First-principles data

formula, space group, system, method, average DOS within approximately ±0.4 eV of the Fermi level [states/eV per atom]
NbSi4C5, I-4m2, "neutral C-on-Si antisite (site 2 of 2), 50-atom cell", HSE06, 0.177
TiV2C2, Immm, "N dopant on a C site, 7.14% N", r2SCAN-L, 0.446